First-principles data

crystal  space group  theory  result
Zr4InBi2  I-42d  r2SCAN  modulus of the indium nuclear quadrupole coupling e²Qq/h 2.90 MHz; highest zero-field quadrupole resonance frequency of the In nuclei 0.483 MHz; principal component of the electric field gradient at the bismuth site 11.6 ×10²¹ V/m²; quadrupole asymmetry parameter for bismuth 0.50; modulus of the bismuth nuclear quadrupole coupling e²Qq/h 119 MHz; highest zero-field quadrupole resonance frequency of the Bi nuclei 19.4 MHz
GaMn6LaGe5  Amm2  r2SCAN  modulus of the gallium nuclear quadrupole coupling e²Qq/h 54.7 MHz; highest zero-field quadrupole resonance frequency of the Ga nuclei 27.6 MHz